DFT results

Crystal	Space group	Functional	Remark	Alloy formation enthalpy from the Ama2 parent compounds SiGe and SiC [meV per atom]
Si4Ge3C	Pm	DFT (LDA)	doubtful: it includes the strain energy of another functional's geometry	92.48